[DFT (r2SCAN)] amorphous In-Ga-Zn-O (In:Ga:Zn = 2:1:1), O atom (bonded to 4 In; 3.26 Å from the defect) at an O vacancy holding two H (charge +2; as one H on metal and a hydroxyl; the missing O was bonded to 1 In, 1 Ga and 1 Zn; nearest metals Ga at 1.8 Å, Zn at 2.1 Å, In at 2.1 Å, Ga at 3.0 Å and Zn at 3.6 Å) (remark: not checked against measurements; a learned potential made the glass; includes a lasting rearrangement of the glass; without the cell's charged background, about 0.2 eV higher per unit of positive charge; with the core hole its sign may differ): initial-state oxygen 1s core-electron binding energy minus its mean value in the film without defects = 0.28 eV, O 1s binding energy shift in the initial-state approximation, relative to the same atom without the defect = 0.27 eV
[B3LYP-D4/C-PCM] H3PO4-mediated Si–N bond cleavage in the SiF3-N(SiH3)2 cluster model of SiN_x in water, 3 additional explicit H₂O, etchant at 1 mol L⁻¹, associative reaction path (remark: this method missed its lab check; ωB97M-V's Si-N barriers are far below those from measured etch rates): ΔG at 25 °C from the lower to the upper of the two points defining the ωB97M-V barrier = 37.0 kJ mol⁻¹
[r2SCAN with semicore states] In-Ga-O in the amorphous phase (In:Ga at. ratio 1:2), O atom (bonded to 2 In and 1 Ga at 1.85 to 2.09 Å), no defects, quench #2 (remark: such values missed their lab check; a learned potential made the glass): ¹⁷O quadrupole coupling constant (C_Q) = 6.37 MHz
[DFT (r2SCAN)] amorphous InGaZnO4, Zn atom (bonded to 4 O; 3.53 Å from the defect) at an O vacancy holding one H (charge +1; as H on metal; the missing O was bonded to 1 In, 2 Ga and 1 Zn; nearest metals Zn at 2.0 Å, Ga at 2.2 Å, In at 2.3 Å, Zn at 3.3 Å and Ga at 3.4 Å) (remark: not checked against measurements; a learned potential made the glass; includes a lasting rearrangement of the glass; without the cell's charged background, about 0.2 eV higher per unit of positive charge; with the core hole its sign may differ): initial-state zinc 1s core-electron binding energy minus its mean value in the film without defects = 0.24 eV, Zn 1s binding energy shift in the initial-state approximation, relative to the same atom without the defect = 0.12 eV
[scalar-relativistic Hartree-Fock] isolated neutral Mg–Kr diatomic system, pair energy minus the sum of the isolated-atom energies, lowest state found (remark: not checked against measurements): interaction energy ΔE_int at 3 Å = 0.471 eV, interaction energy ΔE_int at 3.25 Å = 0.293 eV, interaction energy ΔE_int at 3.5 Å = 0.179 eV, interaction energy ΔE_int at 3.75 Å = 0.107 eV
[HSE06 ΔSCF on r2SCAN+rVV10 geometries] amorphous SiO2 with a surface OH density of 4.1 nm⁻², C atom (in C7H20NSi, which has no bond to the surface; bonded to 2 H, N and C; one of 2 alike) of reacted SiMe3(NEt2) (turned into C7H20NSi (with H from the slab, with no bond to the surface)), coverage 0.69 × 10¹⁴ cm⁻² (remark: not checked against measurements; one small patch, and a learned potential made the glass; the surface is metastable, as it has a lower form; other products may be lower): core-level C 1s binding-energy shift (relative to C bonded to 2 H, N and C in gaseous SiMe3(NEt2)) = 0.97 eV
[B2GP-PLYP-D3(BJ)//ωB97X-D3(BJ)] gas-phase ion-pair formation e⁻ + AuMe(PH3) → Au(PH3)⁺ + CH3⁻ + e⁻ (remark: not checked against measurements): thermochemical threshold at 0 K = 9.79 eV
[DFT (r2SCAN)] GaN (gallium nitride), hydrogen at an interstitial site (H_i), charge state +1 (remark: rough, as an atom is too loosely held to be harmonic): k_stretch(H–N) for the nearest N = 40.3 eV/Å², k_stretch(H–Ga) for the nearest Ga = 1.6 eV/Å², bond-stretching force constant between hydrogen and each of its 2nd to 4th closest gallium atoms = 1.2 eV/Å²